Calculated properties

At the DFT (PBEsol) level, KMgBiF6 [P312] (at 3 GPa) shows a directionally averaged hole effective mass (harmonic mean) of 4.350 m_0. According to mBEEF, Cs2SrSnGeTe4 [Cm, no. 8] has a directionally averaged hole effective mass (harmonic mean) of 0.530 m_0. According to DFT (PBEsol), Cd4Pb3S6Se [R3m] (on the lattice of Cd4Hg3S6Se) has a directionally averaged hole effective mass (harmonic mean) of 1.197 m_0. At the HSE06 hybrid DFT level, C6H18Cr2N12 [R-3, no. 148] (remark: doubtful) shows a directionally averaged hole effective mass (harmonic mean) of 6.237 m_0. At the TASK level, spinel ZnGa2O4 [Fd-3m] shows a directionally averaged hole effective mass (harmonic mean) of 1.577 m_0. At the DFT (PBEsol) level, Mg5HgS4Se2 [P3m1, no. 156] (under biaxial strain of -4.5% in the (11-20) plane) shows a directionally averaged hole effective mass (harmonic mean) of 0.506 m_0, a median optical transition energy of 5.993 eV, an E_strained − E_unstrained of 17.27 meV atom⁻¹ and an average in-plane stress (tensile positive) of -2.164 GPa. When unstrained ZnGeP2 (I-42d) is measured, the hole mass is 0.5 m_e (260 to 430 K, transport). At the r2SCAN meta-GGA level, chalcopyrite ZnGeP2 [I-42d] (-1.5% biaxial strain in the (110) plane, other dimensions held) shows a directionally averaged hole effective mass (harmonic mean) of 0.230 m_0, an E_strained − E_unstrained of 6.294 meV atom⁻¹ and an average in-plane stress (tensile positive) of -3.405 GPa. According to r²SCAN+D3(BJ), LiNb13O33 [C2/m, no. 12] (under +0.75% shear between [100] and [010]) (remark: doubtful: the cells may differ in a second way, such as a distortion that only some of them made, so their differences needn't come from the stated change) has a directionally averaged hole effective mass (harmonic mean) of 7.754 m_0 and an E_strained − E_unstrained of 0.007 meV atom⁻¹.